amorphous In3GaZn2O8 with an amorphous Al2O3 overlayer, O atom (bonded to 1 Ga at 1.88 Å, 2 Zn at 1.95 to 2.05 Å and 1 In at 2.31 Å; 5.3 Å from the defect's centre; 6.9 Å into the amorphous In3GaZn2O8 from the other interface) at an O vacancy with added 2 F (charge 0; 6.6 Å into the amorphous In3GaZn2O8 from the interface) in a stack | HSE06 ΔSCF (remark: atoms' shifts narrowly missed their lab check; one small model of the interface; includes a wider rearrangement of the stack) | ΔBE(O 1s) vs. the interior mean of defect-free amorphous In3GaZn2O8: 1.18 eV
amorphous ZrO2 on amorphous Al2O3, O atom (bonded to 3 Zr at 2.08 to 2.18 Å; 2.6 Å from the defect's centre; 4.5 Å into the amorphous ZrO2 from the other interface) at an O vacancy (charge 0; 5.5 Å into the amorphous ZrO2 from the interface) in a stack | r2SCAN ΔSCF on HSE06 geometries (remark: atoms' shifts narrowly missed their lab check; one small model of the interface) | O 1s core-level shift relative to the same atom in the defect-free structure: 0.00 eV
amorphous Ga-Zn oxide (Ga:Zn = 2:1), O atom (neighbours Ga at 1.85 Å (which has 5 O), Zn at 1.89 Å (4 O), Ga at 1.97 Å (4 O); 2.52 Å from the defect) at an O vacancy holding one H (charge +1; as H on metal; the missing O was bonded to 2 Ga and 1 Zn; nearest metals Ga at 1.6 Å, Zn at 1.9 Å, Ga at 2.1 Å, Zn at 3.4 Å and Zn at 3.7 Å) | HSE06 ΔSCF on r2SCAN geometries (remark: not checked against measurements; a learned potential made the glass; without the cell's charged background, about 0.2 eV higher per unit of positive charge) | O 1s BE shift vs. mean O BE of the defect-free film: -0.89 eV
hydroxylated (001) surface of anatase TiO2 with 4.7 terminal OH groups per nm², O atom (bonded to C, and to Ti of the surface) of intact adsorbed butanal, at a coverage of 0.78/nm² | HSE06 ΔSCF on r2SCAN+rVV10 geometries (remark: not checked against measurements; the real surface's full reconstruction is left out; at best metastable, as a reacted form is lower; a bond of the surface opens) | core-level O 1s binding-energy shift (relative to O bonded to C in gaseous butanal): -1.17 eV